[r2SCAN] Pt11Ge6 (C222), (101)-oriented surface: E_vac − EF = 5.09 eV
[r2SCAN] TbY2Au2As4 (C2/m), (001) surface: E_vac − EF = 5.27 eV
[r2SCAN] KZr2N2Se2 (R-3m), (01-18)-oriented surface: E_vac − EF = 4.96 eV
[r2SCAN] titanium diantimonide (I4/mcm), (101)-oriented surface: E_vac − EF = 4.32 eV